First-principles data

Calculations on a free-standing (010) slab of polar orthorhombic (Pca21) HfO2 with 6 cation layers (polar axis c, 2×1 cell, bare, doped with 1 Al for Hf and 1 interstitial H per 53 Å² cell, dopants in the middle layers) with r2SCAN+rVV10 (remark: not checked against measurements) yield a mean Δ bond vector, doped vs undoped, cation layer 1 from the face with the higher undoped vacuum level of 0.26 Å, a mean Δ bond vector, doped vs undoped, cation layer 2 from the face with the higher undoped vacuum level of 0.47 Å, a mean Δ bond vector, doped vs undoped, cation layer 3 from the face with the higher undoped vacuum level of 0.38 Å, a mean Δ bond vector, doped vs undoped, cation layer 4 from the face with the higher undoped vacuum level of 0.25 Å, a mean Δ bond vector, doped vs undoped, cation layer 5 from the face with the higher undoped vacuum level of 0.09 Å and a mean Δ bond vector, doped vs undoped, cation layer 6 from the face with the higher undoped vacuum level of 0.04 Å.
Calculations on a free-standing (100) slab of polar orthorhombic (Pca21) ZrO2 with 6 cation layers (polar axis c, 1×2 cell, bare, doped with 1 Ta for Zr and 1 N for O per 51 Å² cell, dopants in the outermost cation layer) with r2SCAN+rVV10 (remark: not checked against measurements) yield an average change in bond vectors upon doping, cation layer 1 counted from the surface near the dopants of 0.12 Å, an average change in bond vectors upon doping, cation layer 2 counted from the surface near the dopants of 0.08 Å, an average change in bond vectors upon doping, cation layer 3 counted from the surface near the dopants of 0.03 Å, an average change in bond vectors upon doping, cation layer 4 counted from the surface near the dopants of 0.02 Å, an average change in bond vectors upon doping, cation layer 5 counted from the surface near the dopants of 0.01 Å and an average change in bond vectors upon doping, cation layer 6 counted from the surface near the dopants of 0.01 Å.
Calculations on a free-standing (101) film of 6 cation layers cut from tetragonal (P42/nmc) HfO2 (indexed on a 3.6 × 3.6 × 5.2 Å cell, 1×2 cell, bare, doped with 1 Si for Hf per 89 Å² cell, dopants in the second cation layer) with r2SCAN+rVV10 (remark: not checked against measurements) yield an average change in bond vectors upon doping, cation layer 1 counted from the surface near the dopants of 0.34 Å, an average change in bond vectors upon doping, cation layer 2 counted from the surface near the dopants of 0.25 Å, an average change in bond vectors upon doping, cation layer 3 counted from the surface near the dopants of 0.14 Å, an average change in bond vectors upon doping, cation layer 4 counted from the surface near the dopants of 0.06 Å, an average change in bond vectors upon doping, cation layer 5 counted from the surface near the dopants of 0.03 Å and an average change in bond vectors upon doping, cation layer 6 counted from the surface near the dopants of 0.03 Å.
Calculations on a free-standing (100) slab of polar orthorhombic (Pca21) HfO2 with 6 cation layers (polar axis c, 1×2 cell, bare, doped with 2 Dy for Hf and 1 O vacancy per 51 Å² cell, dopants in the middle layers) with r2SCAN+rVV10 (remark: not checked against measurements; the doped film is only metastable) yield a layer-resolved mean bond-vector change on doping, cation layer 1 from either surface, face-averaged of 0.18 Å, a layer-resolved mean bond-vector change on doping, cation layer 2 from either surface, face-averaged of 0.21 Å and a layer-resolved mean bond-vector change on doping, cation layer 3 from either surface, face-averaged of 0.23 Å.
Calculations on a free-standing (101) slab of tetragonal (P42/nmc) HfO2 with 6 cation layers (indexed on a 3.6 × 3.6 × 5.2 Å cell, bare, doped with 2 Sc for Hf and 1 O vacancy per 45 Å² cell, dopants in the second cation layer) with r2SCAN+rVV10 (remark: not checked against measurements; the doped film is only metastable) yield an average change in bond vectors upon doping, cation layer 1 counted from the surface near the dopants of 0.50 Å, an average change in bond vectors upon doping, cation layer 2 counted from the surface near the dopants of 0.30 Å, an average change in bond vectors upon doping, cation layer 3 counted from the surface near the dopants of 0.10 Å, an average change in bond vectors upon doping, cation layer 4 counted from the surface near the dopants of 0.03 Å, an average change in bond vectors upon doping, cation layer 5 counted from the surface near the dopants of 0.01 Å and an average change in bond vectors upon doping, cation layer 6 counted from the surface near the dopants of 0.00 Å.
Calculations on a free-standing (100) slab of polar orthorhombic (Pca21) HfO2 with 6 cation layers (polar axis c, 1×2 cell, bare, doped with 1 La for Hf and 1 F for O per 51 Å² cell, dopants in the second cation layer) with r2SCAN+rVV10 (remark: not checked against measurements) yield an average change in bond vectors upon doping, cation layer 1 counted from the surface near the dopants of 0.23 Å, an average change in bond vectors upon doping, cation layer 2 counted from the surface near the dopants of 0.27 Å, an average change in bond vectors upon doping, cation layer 3 counted from the surface near the dopants of 0.08 Å, an average change in bond vectors upon doping, cation layer 4 counted from the surface near the dopants of 0.02 Å, an average change in bond vectors upon doping, cation layer 5 counted from the surface near the dopants of 0.01 Å and an average change in bond vectors upon doping, cation layer 6 counted from the surface near the dopants of 0.00 Å.
Calculations on a free-standing (100) slab of polar orthorhombic (Pca21) Hf0.5Zr0.5O2 with 6 cation layers (polar axis c, Hf and Zr in alternate planes, 1×2 cell, bare, doped with 1 La for Hf and 1 F for O per 51 Å² cell, dopants in the middle layers) with r2SCAN+rVV10 (remark: not checked against measurements) yield a mean Δ bond vector, doped vs undoped, cation layer 1 from the face with the higher undoped vacuum level of 0.11 Å, a mean Δ bond vector, doped vs undoped, cation layer 2 from the face with the higher undoped vacuum level of 0.32 Å, a mean Δ bond vector, doped vs undoped, cation layer 3 from the face with the higher undoped vacuum level of 0.20 Å, a mean Δ bond vector, doped vs undoped, cation layer 4 from the face with the higher undoped vacuum level of 0.07 Å, a mean Δ bond vector, doped vs undoped, cation layer 5 from the face with the higher undoped vacuum level of 0.02 Å and a mean Δ bond vector, doped vs undoped, cation layer 6 from the face with the higher undoped vacuum level of 0.01 Å.
Calculations on an unsupported ultrathin film of rutile-phase GeO2 (P42/mnm) consisting of 6 cation planes parallel to (110) (2×1 cell, bare, doped with 2 Y for Ge and 1 O vacancy per 36 Å² cell, dopants in the middle layers) with r2SCAN+rVV10 (remark: not checked against measurements) yield a layer-resolved mean bond-vector change on doping, cation layer 1 from either surface, face-averaged of 0.04 Å, a layer-resolved mean bond-vector change on doping, cation layer 2 from either surface, face-averaged of 0.08 Å and a layer-resolved mean bond-vector change on doping, cation layer 3 from either surface, face-averaged of 0.83 Å.
Calculations on an M-phase (P21/c) Hf0.5Zr0.5O2 (-111) film with 6 layers of metal ions and vacuum on both sides (Hf and Zr in alternate planes, bare, doped with 1 Ti for Hf per 44 Å² cell, dopants in the outermost cation layer) with r2SCAN+rVV10 (remark: not checked against measurements) yield an average change in bond vectors upon doping, cation layer 1 counted from the surface near the dopants of 0.15 Å, an average change in bond vectors upon doping, cation layer 2 counted from the surface near the dopants of 0.03 Å, an average change in bond vectors upon doping, cation layer 3 counted from the surface near the dopants of 0.01 Å, an average change in bond vectors upon doping, cation layer 4 counted from the surface near the dopants of 0.00 Å, an average change in bond vectors upon doping, cation layer 5 counted from the surface near the dopants of 0.00 Å and an average change in bond vectors upon doping, cation layer 6 counted from the surface near the dopants of 0.00 Å.
With r2SCAN+rVV10, we obtain for an M-phase (P21/c) ZrO2 (111) film with 6 layers of metal ions and vacuum on both sides (bare, doped with 2 La for Zr and 1 O vacancy per 49 Å² cell, dopants in the second cation layer) (remark: not checked against measurements) an average change in bond vectors upon doping, cation layer 1 counted from the surface near the dopants of 0.59 Å, an average change in bond vectors upon doping, cation layer 2 counted from the surface near the dopants of 0.50 Å, an average change in bond vectors upon doping, cation layer 3 counted from the surface near the dopants of 0.24 Å, an average change in bond vectors upon doping, cation layer 4 counted from the surface near the dopants of 0.12 Å, an average change in bond vectors upon doping, cation layer 5 counted from the surface near the dopants of 0.06 Å and an average change in bond vectors upon doping, cation layer 6 counted from the surface near the dopants of 0.03 Å.
Calculations on a free-standing (110) film of 6 cation layers cut from rutile (P42/mnm) GeO2 (2×1 cell, bare, doped with 2 N for O and 1 O vacancy per 36 Å² cell, dopants in the second cation layer) with r2SCAN+rVV10 (remark: not checked against measurements) yield an average change in bond vectors upon doping, cation layer 1 counted from the surface near the dopants of 0.35 Å, an average change in bond vectors upon doping, cation layer 2 counted from the surface near the dopants of 0.29 Å, an average change in bond vectors upon doping, cation layer 3 counted from the surface near the dopants of 0.03 Å, an average change in bond vectors upon doping, cation layer 4 counted from the surface near the dopants of 0.01 Å, an average change in bond vectors upon doping, cation layer 5 counted from the surface near the dopants of 0.01 Å and an average change in bond vectors upon doping, cation layer 6 counted from the surface near the dopants of 0.00 Å.
With r2SCAN+rVV10, we obtain for a free-standing (001) slab of antipolar orthorhombic (Pbca) ZrO2 with 6 cation layers (indexed on a 10.1 × 5.3 × 5.1 Å cell, bare, doped with 2 Al for Zr and 1 O vacancy per 53 Å² cell, dopants in the second cation layer) (remark: not checked against measurements; includes a lasting rearrangement of the host) an average change in bond vectors upon doping, cation layer 1 counted from the surface near the dopants of 0.64 Å, an average change in bond vectors upon doping, cation layer 2 counted from the surface near the dopants of 0.79 Å, an average change in bond vectors upon doping, cation layer 3 counted from the surface near the dopants of 0.26 Å, an average change in bond vectors upon doping, cation layer 4 counted from the surface near the dopants of 0.06 Å, an average change in bond vectors upon doping, cation layer 5 counted from the surface near the dopants of 0.04 Å and an average change in bond vectors upon doping, cation layer 6 counted from the surface near the dopants of 0.03 Å.